Calculated properties

Crystal; Space group; Case; Functional; Remark; Magnetization M [μ_B/atom]; observed
Nb2WVO8; C2/m; -; GGA-PBE; not the ground state; 0.18; -
TlFeSiO4; P213; -; r²SCAN; -; 0.00; -
Fe; I4/mmm; +2% biaxial strain in the (001) plane; DFT-LDA; -; 0.00; Fe (bct, I4/mmm): saturation moment per atom 2.2 μB (40 K, 0.8 nm film on MgO(001), Au capped, polarised neutron reflection)
CoAuPb4; I422; -; GGA-PBE; -; 0.23; -
Ru4Co3Ni; P4/mmm; -; GGA-PBE; -; 0.69; -
NiO; -; isolated sheet, at the lattice parameters of CuO; GGA-PBEsol; -; 0.57; -
TiVO4; P-42_1m; under uniaxial strain of -1% in the [001] direction; r²SCAN; -; 0.17; -
Zr2CrB2; P4/mbm; -; PW91; not the ground state; 0.22; -